Simulation summary

Calculations on near-interface H interstitial in GeO2/Ge(001) (within amorphous GeO2, 0.3 Å off interface 1, attached to 1 O in charge state q = +1, to 1 Ge in charge state q = -1) with TASK (remark: one site in one model; shallow levels aren't counted; includes a wider rearrangement of the stack) yield an equilibrium charge state at EF = E_VBM of Ge of 1 e and a most stable charge state for a Fermi level at the Ge conduction-band edge of -1 e.

Calculations on near-interface H interstitial in HfO2/Ge(001) (1.2 Å into the Ge from interface 2, the lower (001) face of Ge against HfO2, bonded to 1 O at charge +1, bonded to 1 O at charge -1) with TASK (remark: one site in one model; shallow levels aren't counted; includes a wider rearrangement of the stack; the H stays a proton, with its electrons on the stack's own atoms; its depth differs with its charge) yield an equilibrium charge state at EF = E_VBM of Ge of 1 e and a most stable charge state for a Fermi level at the Ge conduction-band edge of -1 e.